| crystal | symmetry | system | method | mean electron effective mass [m_e] |
|---|---|---|---|---|
| monoclinic SnSiO₄ | #5 | at 4 gigapascals | optB86b-vdW | 0.53 |